Computed values

DFT (r2SCAN) predicts that the copper interstitial (Cu$_\text{i}$) in m-HfO$_2$ (charge +1) has a minimum copper–hafnium separation r$_{min}$ of 2.56 Å and a bond-stretching force constant k between Cu and its nearest Hf neighbor of 5.5 eV/Å².

r2SCAN molecular dynamics predicts that one impact of a neutral 50 eV Ar atom on CH$_3$-functionalized amorphous SiO$_2$ (4.1 Si-CH$_3$ per nm²) (incident along the normal, on a line that passes 0.98 Å from H 1.2 Å above the top and 1.54 Å from H 1.4 Å above the top, slab at 0 K, depths below the host's highest atom, negative above it) (remark: the slab is thin for this impact; one trajectory, not a mean; a learned potential made the glass) has a projectile depth in the 0.8 fs snapshot of -3.99 Å, a projectile depth in the 5 fs snapshot of -3.34 Å, a projectile depth in the 9.2 fs snapshot of -2.70 Å, a projectile depth in the 13.6 fs snapshot of -2.05 Å, a projectile depth in the 18 fs snapshot of -1.43 Å and a projectile depth in the 22.8 fs snapshot of -0.82 Å.